{"compound": "the reaction Ir(cod)(Cp)* → Ir(Cp)* + cod* on Ir(211) precovered with 7.7 NH per nm²", "system": "1.82 nm² cell, cod: 1,5-cyclooctadiene", "method": "optB88-vdW//rev-vdW-DF2", "remark": "the same calculation in rev-vdW-DF2 missed its lab check on clean surfaces' barriers; DFT didn't follow the whole path", "energy of the transition state relative to the gas-phase reactant [eV]": 1.05}
{"compound": "Zn(C2H5)2* → Zn(C2H5)* + C2H5* on Mo(110) precovered with 8.0 Cl atoms/nm²", "system": "surface cell area 1.12 nm²", "method": "RPBE//rev-vdW-DF2", "remark": "the saddle has no imaginary mode on a rigid slab; the layer rearranges into a higher form than its reference, and a lower one may exist", "energy of the transition state relative to the gas-phase reactant [eV]": 1.71, "energy of the transition state less that on the clean surface, both relative to the gas [eV]": 2.24}
{"compound": "reaction CH3OH* → CH3O* + H* on Ru(0001) precovered with 1.3 hfac per nm²", "system": "1.59 nm² cell, hfac: hexafluoroacetylacetonate", "method": "r²SCAN+rVV10//rev-vdW-DF2", "remark": "the same calculation in rev-vdW-DF2 missed its lab check on clean surfaces' barriers; the barrier may be too high, as the path starts above the reactants' lowest state; any barrier to entering the layer is left out", "energy of the transition state relative to the gas-phase reactant [eV]": -0.06}
{"compound": "the reaction CH3CH2I* → C2H5* + I* on Rh(111) precovered with 3.0 PF3 per nm²", "system": "1.01 nm² cell", "method": "optB88-vdW//rev-vdW-DF2", "remark": "the same calculation in rev-vdW-DF2 missed its lab check on clean surfaces' barriers; any barrier to entering the layer is left out", "energy of the transition state relative to the gas-phase reactant [eV]": -0.86}